Computed values

At the HSE06 level, the (110) facet of nickel silver silicide Ni₂AgSi (P4/mmm) (7.7 Å thick film) shows a computed band gap of 0.0 eV. At the GW (G₀W₀@HSE06) level, GaPSe₄ (P-42c) shows a computed widest DOS gap near the Fermi level EF of 2.819 eV and a computed occupied-unoccupied gap of 2.819 eV. According to mBEEF, a neutral Sc interstitial in Sc4SbTe3 (Cmmm) (32-atom cell) has a density of states N(E) averaged over approximately EF ± 0.4 eV of 0.672 states/eV per atom. According to WC, the (110) facet of Hf-Au-Zn compound HfAu₂Zn (Fm-3m) (9.2 Å thick film) (remark: doubtful: it includes the strain energy of another functional's geometry) has a γ_surf of 1.5 J/m2. At the MACE-MPA-0 (machine-learned potential) level, the Ba-Cu-Zn compound Ba₂CuZn (R3m) shows a cell volume per atom of 38 Å^3/atom. According to SOGGA, Ni3Cd4 (I4/mmm) has a computed band gap of 0.0 eV. At the r²SCAN+SOC level, a v_Rh⁰ center (site 2 of 3) in La-Rh-Ga-Sn compound La₂Rh₄GaSn₃ (P-4m2) (pure-element reservoirs, 30-atom supercell) (remark: doubtful: it includes the strain energy of another functional's geometry) shows an E_f of 1.0 eV. At the r²SCAN level, Li substituting for Cu (site 5 of 5) in PtCu5 (Cm) (1 in 30) shows a density of states N(E) averaged over approximately EF ± 0.4 eV of 0.353 states/eV per atom.